Calculated properties

compound & symmetry & system & method & remark & result \\
\hline
(100)-oriented BaIrNiAs2 surface & I-4m2, #119 & 4.0 Å film & r2SCAN meta-GGA & - & DOS within ~0.2 eV of EF 0.793 states/eV per atom \\
(10-10)-oriented SrIrRh2Ga4 surface & R-3m, #166 & 4.8 Å film & r2SCAN meta-GGA & - & DOS within ~0.2 eV of EF 0.553 states/eV per atom \\
FeCo2B & - & (010) slab, about 10 Å thick, with Mn for the outermost Co & HSEsol & - & DOS within ~0.2 eV of EF 0.292 states/eV per atom; spin polarization ratio near the Fermi energy -25.05 %; largest on-site spin moment 3.833 μB \\
Mg2HfZn3 & - & (101) slab, about 12 Å thick ({310} on the underlying cubic axes), with Li for the outermost Mg & optB88-vdW & - & DOS within ~0.2 eV of EF 0.526 states/eV per atom \\
Au2Sn & I4/mmm & (101) surface, 17.0 Å film & r2SCAN meta-GGA & - & DOS within ~0.2 eV of EF 0.330 states/eV per atom \\
TaNi4Ga & C2/m, #12 & - & r2SCAN meta-GGA & - & DOS within ~0.2 eV of EF 0.515 states/eV per atom \\
(100)-oriented YbCuAs2 surface & P4/nmm, #129 & 7.8 Å film & HSEsol & - & DOS within ~0.2 eV of EF 0.370 states/eV per atom \\
ZrPdSn & P6_3/mmc, #194 & - & r2SCAN meta-GGA & - & DOS within ~0.2 eV of EF 0.674 states/eV per atom \\
Ca3PtGa3Sn2 & P-62m, #189 & - & v2-sregTM & - & DOS within ~0.2 eV of EF 0.309 states/eV per atom \\
(10-11)-oriented Pt2Sn5 surface & R-3m, #166 & 11.7 Å film & r2SCAN meta-GGA & - & DOS within ~0.2 eV of EF 0.404 states/eV per atom \\
(100)-oriented La2Pd2In surface & P4/mbm, #127 & 7.8 Å film & DFT (PBEsol) & doubtful & DOS within ~0.2 eV of EF 0.725 states/eV per atom \\
YPt2Si & Pnma & (100) surface, 3.6 Å film & r2SCAN meta-GGA & doubtful & DOS within ~0.2 eV of EF 0.561 states/eV per atom \\
Sc4GaC2Bi & P-6m2 & (11-20) surface, 8.4 Å film & HISS & - & DOS within ~0.2 eV of EF 0.200 states/eV per atom \\
ZrNiAl & P-62m, #189 & - & DFT (PBEsol) & - & DOS within ~0.2 eV of EF 0.531 states/eV per atom \\
zirconium ditelluride & P6_3mc, #186 & - & r2SCAN+rVV10 & - & DOS within ~0.2 eV of EF 0.260 states/eV per atom \\
Ti2Ni & I4/mmm, #139 & - & r2SCAN+rVV10 & - & DOS within ~0.2 eV of EF 0.692 states/eV per atom; average band velocity magnitude at EF 3.767 10⁵ m/s \\
(001)-oriented PdAu2Cu2Zn2 surface & C2/m, #12 & 6.3 Å film & HSE06 hybrid DFT & - & DOS within ~0.2 eV of EF 0.296 states/eV per atom \\
Sc3TaNb2C6 & C2/m & (010) surface, 4.8 Å film & r2SCAN meta-GGA & - & DOS within ~0.2 eV of EF 0.479 states/eV per atom \\
TaPt2 & I4/mmm & (001) surface, 8.4 Å film & DFT-LDA & - & DOS within ~0.2 eV of EF 0.780 states/eV per atom \\
(101)-oriented CaCoSb2 surface & P4/nmm, #129 & 7.8 Å film & vdW-DF & - & DOS within ~0.2 eV of EF 0.977 states/eV per atom; spin polarization ratio near the Fermi energy -11.67 %; largest on-site spin moment 1.151 μB \\
(100)-oriented HfGeTe surface & P4/nmm, #129 & 5.8 Å film & SOGGA & - & DOS within ~0.2 eV of EF 0.760 states/eV per atom \\
(110)-oriented AuCu2 surface & I4/mmm, #139 & 4.3 Å film & DFT (PBEsol) & - & DOS within ~0.2 eV of EF 0.352 states/eV per atom \\
(010)-oriented TiSn2 surface & Fddd, #70 & 9.7 Å film & HSEsol & - & DOS within ~0.2 eV of EF 0.477 states/eV per atom \\
Ta2W2Mo & R-3m & (11-20) surface, 9.0 Å film & DFT (PBEsol) & - & DOS within ~0.2 eV of EF 0.743 states/eV per atom \\